Computed values

PBE run on α-Bi, (11-20)-oriented surface, film 11.5 angstroms in thickness (remark: doubtful) finished: D(E) averaged from about 0.2 eV below to about 0.2 eV above E_F = 0.117 states/eV per atom
PBEsol run on NiAs-type NiTe (P6_3/mmc), (10-10)-oriented surface, film 10.3 angstroms in thickness finished: D(E) averaged from about 0.2 eV below to about 0.2 eV above E_F = 0.587 states/eV per atom
LDA run on MoTe4W (Pm), ultrathin sheet, layer count 2 finished: D(E) averaged from about 0.2 eV below to about 0.2 eV above E_F = 0.243 states/eV per atom
PBE run on NbW3 (Cmmm), (010)-oriented surface, film 4.5 angstroms in thickness (remark: doubtful) finished: D(E) averaged from about 0.2 eV below to about 0.2 eV above E_F = 1.055 states/eV per atom
PBEsol run on TiNiCu (I4mm) finished: D(E) averaged from about 0.2 eV below to about 0.2 eV above E_F = 0.495 states/eV per atom, Fermi-surface average of v_F = 3.446 10⁵ m/s
PBE+D3(BJ) run on Au2Ca2Pb (P4/mbm), (100)-oriented surface, film 11.7 angstroms in thickness (remark: doubtful) finished: D(E) averaged from about 0.2 eV below to about 0.2 eV above E_F = 0.489 states/eV per atom
PBE run on FeMnNi (I4mm), (110)-oriented surface, film 3.5 angstroms in thickness (remark: not the ground state) finished: D(E) averaged from about 0.2 eV below to about 0.2 eV above E_F = 1.056 states/eV per atom, spin polarization P close to the Fermi level = -54.19 %, maximum spin magnetic moment on a single atom = 3.603 μB
PBEsol run on CoFePt2 (Pmmm), (110)-oriented surface, film 6.6 angstroms in thickness finished: D(E) averaged from about 0.2 eV below to about 0.2 eV above E_F = 1.038 states/eV per atom, spin polarization P close to the Fermi level = -61.62 %, maximum spin magnetic moment on a single atom = 3.103 μB
LDA run on Si4TaTi (Pmma), (100)-oriented surface, film 7.1 angstroms in thickness finished: D(E) averaged from about 0.2 eV below to about 0.2 eV above E_F = 0.427 states/eV per atom
LDA run on O2V, (100)-oriented film, thickness ≈ 9 Å, Se substituted for the outermost O finished: D(E) averaged from about 0.2 eV below to about 0.2 eV above E_F = 0.497 states/eV per atom, spin polarization P close to the Fermi level = 68.16 %, maximum spin magnetic moment on a single atom = 0.999 μB
revPBE run on AgAu (R-3m), (10-10)-oriented surface, film 5.9 angstroms in thickness finished: D(E) averaged from about 0.2 eV below to about 0.2 eV above E_F = 0.378 states/eV per atom
r2SCAN run on GeMnNb (P-62m), (10-10)-oriented surface, film 11.0 angstroms in thickness finished: D(E) averaged from about 0.2 eV below to about 0.2 eV above E_F = 0.619 states/eV per atom, spin polarization P close to the Fermi level = -0.36 %, maximum spin magnetic moment on a single atom = 3.214 μB
PBE run on Fe3Si (Fm-3m), (110) surface, 7.9 Å film finished: D(E) averaged from about 0.2 eV below to about 0.2 eV above E_F = 0.863 states/eV per atom, spin polarization P close to the Fermi level = -33.71 %, maximum spin magnetic moment on a single atom = 2.596 μB
PBEsol run on ZrTi2N3 (I4/mmm), (110) surface, 8.7 Å film finished: D(E) averaged from about 0.2 eV below to about 0.2 eV above E_F = 0.486 states/eV per atom
PBE run on lonsdaleite-type Sn, (10-10)-oriented surface, 11.9 Å film with H-terminated surfaces finished: D(E) averaged from about 0.2 eV below to about 0.2 eV above E_F = 0.017 states/eV per atom, excess energy per unit surface area vs. the bulk and free H2 molecules = 0.322 J m⁻²
optB88-vdW run on ZrTiSi4 (P21/m), (010) surface, 5.4 Å film finished: D(E) averaged from about 0.2 eV below to about 0.2 eV above E_F = 0.538 states/eV per atom
r2SCAN run on alpha-Cl3Ti (R-3) (remark: doubtful: the run may have ended in a false, metastable or unconverged electronic or spin state) finished: D(E) averaged from about 0.2 eV below to about 0.2 eV above E_F = 0.708 states/eV per atom, spin polarization P close to the Fermi level = 100 %
PBEsol run on half-Heusler MnNiSb (F-43m) finished: D(E) averaged from about 0.2 eV below to about 0.2 eV above E_F = 0.250 states/eV per atom, Fermi-surface average of v_F = 7.967 10⁵ m/s, maximum spin magnetic moment on a single atom = 3.653 μB [lab value: ordered moment = 3.85 μB (half-Heusler, for Mn, spin moment only, XMCD sum rules)]
PBE+rVV10L run on Ca2AgSi, (010) film, about 8 Å thick (on the ordered crystal's own axes) finished: D(E) averaged from about 0.2 eV below to about 0.2 eV above E_F = 0.602 states/eV per atom
rSCAN run on Ge4TiV (F222) finished: D(E) averaged from about 0.2 eV below to about 0.2 eV above E_F = 0.436 states/eV per atom
PBE run on H4LaSc (R-3m) finished: D(E) averaged from about 0.2 eV below to about 0.2 eV above E_F = 0.322 states/eV per atom
PBEsol run on TaNi2 (I4/mmm) finished: D(E) averaged from about 0.2 eV below to about 0.2 eV above E_F = 0.441 states/eV per atom, Fermi-surface average of v_F = 4.173 10⁵ m/s
vdW-DF-cx run on AuGe2, (311)-oriented film, approximately 8 Å thick (remark: doubtful) finished: D(E) averaged from about 0.2 eV below to about 0.2 eV above E_F = 0.339 states/eV per atom
LDA run on CN3Ti4 (P4/mmm), (110)-oriented surface, film 8.5 angstroms in thickness finished: D(E) averaged from about 0.2 eV below to about 0.2 eV above E_F = 0.376 states/eV per atom